Formula & Case & Functional & Remark & Thermodynamically stable charge state for all Fermi levels in the gap of bixbyite In2O3 [e] \\
\hline
O vacancy with added H and F near the interface of amorphous Al2O3 on bixbyite In2O3(001) & 0.1 Å into the amorphous Al2O3 from interface 1 & HISS & one site in one model; shallow levels aren't counted & 2 \\